DFT results

With r2SCAN meta-GGA, we obtain for SrSnP in P4/nmm a volume per atom of 28.7 Å³ per atom.
With r2SCAN meta-GGA, we obtain for LiCo2Ge in Fm-3m a maximum local magnetic moment of 0.60 Bohr magnetons, a μ0M of 0.00 T, an absolute spin polarisation at the Fermi level of 0.0 % and a lowest energy among non-FM spin configurations, referenced to FM of -6 meV per magnetic atom.